cubic copper iodide [F-43m], tensile axis ∥ [111], all other σij = 0
functional: r2SCAN meta-GGA
separation of the copper–iodine neighbours most extended by the load at 0% applied tensile strain: 2.604 Å
separation of the copper–iodine neighbours most extended by the load at 1% applied tensile strain: 2.610 Å
separation of the copper–iodine neighbours most extended by the load at 2.5% applied tensile strain: 2.619 Å
separation of the copper–iodine neighbours most extended by the load at 5% applied tensile strain: 2.639 Å
separation of the copper–iodine neighbours most extended by the load at 7.5% applied tensile strain: 2.667 Å
separation of the copper–iodine neighbours most extended by the load at 10% applied tensile strain: 2.698 Å